First-principles data

1. rhombohedral Zn7Se3Te4 in R3m, No. 160: HISS volume 26.0 Å³ per atom
2. trigonal Ru3As2 in P-3m1, No. 164: DFT-PBEsol volume 15.0 Å³ per atom